Computed values

the reaction acac* → CH3CCHC(CH3)O* + O* on Al-terminated θ-CuAl2(001), acac: acetylacetonate | harmonic transition-state theory on r²SCAN+rVV10//rev-vdW-DF2 (remark: the same calculation in rev-vdW-DF2 missed its lab check on barriers; the surface itself rearranges) | log10 of the forward rate constant in s⁻¹ (200 °C) 12.1 | log10 of the forward rate constant in s⁻¹ (300 °C) 12.3 | log10 of the forward rate constant in s⁻¹ (400 °C) 12.5
an O vacancy holding one H in amorphous Ga-Zn oxide (Ga:Zn = 1:5), charge +1, with H bonded to Zn at 1.63 Å, Zn at 1.68 Å, and 2.86 Å from the nearest O | r2SCAN meta-GGA (remark: a learned potential made the glass; this method's wavenumbers just missed their lab check) | highest harmonic wavenumber of H 1622 cm-1 | Bader charge of H -0.40 e
antipolar orthorhombic (Pbca) HfO2 with Zr on 25% of the cation sites, with the dopants filling adjacent cation planes in turn, normal to the polar phase's a axis, Hf24Zr8O64 supercell, zero stress | DFT (PBEsol) (remark: not checked against measurements) | energy relative to the polar Pca21 phase -15.4 meV per formula unit
splitting of CCC(CH2)CO* into co-products CH2CCC* and CO* on the (10-15) face of ruthenium | RPBE//rev-vdW-DF2 | activation barrier from the adsorbed reactant 0.54 eV